HSE06 ΔSCF on r²SCAN+rVV10 geometries run on Al2O3(0001) (α phase, clean surface), surface Al atom (bonded to 5 O; 1.6 Å below the adsorbate-free surface's top heavy atom) beside reacted NbCl5 (split into Cl4Nb (on Al and O) and Cl (on Al)), adsorbed at a surface density of 0.73 × 10¹⁴ per cm² (remark: its lab check passed, but had no case like this; its calibration, in a metal, may not carry over; other products may be lower) finished: BE(Al 2p3/2) relative to E_vac of the surface prior to adsorption (single-line experimental calibration) = 79.27 eV
r²SCAN ΔSCF on r²SCAN+rVV10 geometries run on p(2×2) asymmetric-dimer reconstruction of clean Si(100), Ru atom (bonded to 9 C, and to Si of the surface) of intact adsorbed RuCp2, adsorbed at a surface density of 0.85 × 10¹⁴ per cm² (remark: not checked against measurements; partly dissociated, with a bond stretched by over 18%; less sure for a transition metal in a compound) finished: core-level Ru 3d5/2 binding-energy shift (relative to Ru bonded to 10 C in gaseous RuCp2) = 0.04 eV, initial-state part of the Ru 3d5/2 shift (relative to Ru bonded to 10 C in gaseous RuCp2) = 1.94 eV, final-state (screening) part of the Ru 3d5/2 shift (relative to Ru bonded to 10 C in gaseous RuCp2) = -1.90 eV
r²SCAN-D4//PBE0-D3(BJ) run on gas-phase reaction Zn(NEtMe)2 + H2O → Zn(NEtMe)(OH) + HNEtMe (remark: not checked against measurements) finished: enthalpy change of the reaction at 298 K = -21.4 kJ/mol
PBEsol on rescaled r²SCAN geometries run on TaN (space group P-6m2), isolated [2-1-10] wire in vacuum, 0.75 nm in diameter,, 12 atoms/cell, cell formula Ta6N6, 300 K, I ∥ wire axis (remark: not checked against measurements; functionals differ widely on its moments) finished: ballistic conductance G with a rigid -0.2 eV shift of the Fermi level = 4.63 G₀, ballistic conductance G with a rigid -0.1 eV shift of the Fermi level = 3.55 G₀, ballistic conductance G with a rigid +0.1 eV shift of the Fermi level = 5.56 G₀, ballistic conductance G with a rigid +0.2 eV shift of the Fermi level = 5.30 G₀